[ωB97M-V/SMD//B3LYP-D4] Ge–O bond cleavage in Ge(OH)F2-OSiH3 (a cluster model of SiGe oxide) by aqueous OH⁻, 1 M etchant, 3 more waters treated explicitly, associative channel (remark: this method missed its lab check): electronic complexation energy (reactant complex minus separated reactants) = -104.8 kJ/mol, electronic energy of the first transition state (Ge-O bond formation) relative to the separated reactants = -83.4 kJ/mol, ΔE_elec of the first intermediate (adduct) vs. separated reactants = -107.2 kJ/mol, electronic energy of TS2 (2 H transfers) relative to the separated reactants = -88.0 kJ/mol, electronic energy of the second intermediate (adduct) relative to the isolated reactants = -180.6 kJ/mol, electronic energy of TS3 (Ge–O bond formation) relative to separated reactants = -153.7 kJ/mol
[HSE06 on HSE06+D3(BJ) geometries] a-HfO2-coated MoS2 monolayer, O atom (bonded to 4 Hf at 2.02 to 2.70 Å; 2.3 Å from the defect's centre; 4.7 Å into the amorphous HfO2 from the interface) at an O vacancy (charge 0; 5.1 Å into the amorphous HfO2 from the interface) in a stack (remark: one small model of the interface): ground-state O partial charge from intrinsic atomic orbitals = -0.76 e
[harmonic transition-state theory on RPBE//rev-vdW-DF2] the reaction MoCp(CO)* → Mo(CO)* + (Cp)* on Mo(111) (remark: an adsorbate's ring lies on the surface, and has nearly left its metal): log₁₀ of the forward rate constant k_f (s⁻¹) at 200 °C = 4.4, log₁₀ of the forward rate constant k_f (s⁻¹) at 300 °C = 5.9, log₁₀ of the forward rate constant k_f (s⁻¹) at 400 °C = 6.9
[optB88-vdW//rev-vdW-DF2] the reaction NH* → H* + N* on Ir(100) (remark: the same calculation in rev-vdW-DF2 missed its lab check): E_a from the adsorbed reactant = 1.16 eV
[PBEsol at r2SCAN's lattice] 4H-SiC (P63mc), N on C's site next to O on C's site, 4H polytype, charge -1, C1 symmetry: ⟨d(O–Si)⟩ over 2 Si neighbors of the defect O = 1.671 Å, ⟨d(N–Si)⟩ over 3 Si neighbors of the defect N = 1.773 Å
[binary-encounter-Bethe (BEB) theory on G0W0 levels//ωB97X-D3(BJ)] gaseous BH2(OiPr), name: isopropoxyborane (remark: not checked against measurements): rate coefficient for ionization by electron impact (Maxwell–Boltzmann distribution, k_BT_e = 2 eV) = 1.4e-16 m³/s, rate coefficient for ionization by electron impact (Maxwell–Boltzmann distribution, k_BT_e = 3 eV) = 1.6e-15 m³/s, rate coefficient for ionization by electron impact (Maxwell–Boltzmann distribution, k_BT_e = 5 eV) = 1.3e-14 m³/s, rate coefficient for ionization by electron impact (Maxwell–Boltzmann distribution, k_BT_e = 10 eV) = 7.8e-14 m³/s
[r2SCAN+rVV10] amorphous La2O3, reaction La-O + HBr → La-Br + H-O of one molecule with one La-O bond, at one 2.41 Å bond picked as typical, with the attacked La bonded to 6 O, and the leaving O to 4 La at angles of 95°, 98° and 110° to the bond, in the product (remark: a learned potential made the glass; other bonds change too; the molecule falls apart with no barrier; the attacked bond doesn't fully break): atoms-in-molecules (AIM) charge on the La undergoing attack = 2.06 e, Bader charge q(O) of the leaving atom = -1.35 e, Bader charge of the molecule-derived Br = -0.70 e, atoms-in-molecules (AIM) net charge of the transferred hydrogen = 0.56 e
[hybrid DFT (HSE06)] zincite (ZnO), Pb dopant on a Zn site (Pb_Zn), charge +1, spin 1/2, about C3v symmetry, nucleus: Zn with 4 O at 1.96 to 2.02 Å, 5.19 Å from the atom with the most spin (remark: the isotropic part lacks core polarization): ⁶⁷Zn A-tensor principal value closest to zero = 0.80 MHz, ⁶⁷Zn HFC tensor eigenvalue of intermediate magnitude = 0.80 MHz, ⁶⁷Zn HFC tensor eigenvalue of greatest magnitude = 1.27 MHz
[hybrid DFT (HSE06)] rutile GeO2 (P42/mnm), Cu on Ge's site, charge -2, spin 1/2, about C2h symmetry, nucleus: O with 2 Ge at 1.79 Å and 1 Cu at 2.05 Å, 2.05 Å from the atom with the most spin, mean of 2 alike: a_iso(¹⁷O) = -2.28 MHz, anisotropic ¹⁷O hyperfine coupling constant b (A∥ = a + 2b) = -1.72 MHz, ¹⁷O nuclear quadrupole coupling e²Qq/h = 6.97 MHz, asymmetry parameter η = 0.85, local spin population from Voronoi analysis = 0.002 electrons, integrated p spin density inside the atomic PAW sphere = 0.004 electrons
[RPBE + harmonic transition-state theory on rescaled r2SCAN geometries and vibrations] AuAl2 (Fm-3m), Br_i diffusion, Br2 atmosphere at 1 bar, treated as a dilute solid solution with no compound precipitation (remark: not checked against measurements; the lowest interstitial has a host atom off its site, which may take a high barrier to reach; in the undisturbed crystal it would dissolve less, bind to vacancies much more strongly and perhaps move faster; the barrier differs much at the rougher settings that chose the path; reaching this path from the most stable site may cost more): log₁₀ of the permeability Φ (atoms m⁻¹ s⁻¹) at 100 °C = -32.5, log₁₀ of the permeability Φ (atoms m⁻¹ s⁻¹) at 400 °C = -10.1, log₁₀ of the permeability Φ (atoms m⁻¹ s⁻¹) at 800 °C = 0.3
[rev-vdW-DF2] atomic I adsorbed on Pt(111): shortest I–Pt bond length between adsorbate and surface = 2.67 Å
[rev-vdW-DF2//r2SCAN+rVV10] fluorinated rutile SnO2(110), with 9.3 F per nm², reaction Sn* + 4 F* + PMe3(g) → Sn vacancy + SnF4(PMe3)(g) at a top Sn atom (originally bonded to 5 O and 1 F), 1.29 nm² cell (remark: not checked against measurements; sensitive to the slab's thickness): overall reaction energy per removed atom = 3.27 eV